{"compound": "Ge(001)–HfO₂ interface", "system": "Ge dangling bond (backed by two Ge and one O) with added F (charge 0; 0.2 Å into the amorphous HfO2 from the interface; nearest its centre are F at 0.9 Å, Ge at 0.9 Å and O at 2.1 Å) in a stack", "method": "PBEsol on HSE06 geometries", "remark": "atoms' shifts narrowly missed their lab check; one small model of the interface", "initial-state Hf 4f binding-energy shift caused by the defect (one atom 4.3 Å from the defect's centre) [eV]": -0.12, "initial-state O 1s binding-energy shift caused by the defect (one atom 4.4 Å from the defect's centre) [eV]": -0.03, "initial-state Ge 2p binding-energy shift caused by the defect (mean over 2 atoms 4.5 Å from the defect's centre) [eV]": 0.04, "initial-state Hf 4f binding-energy shift caused by the defect (one atom 4.5 Å from the defect's centre) [eV]": 0.00}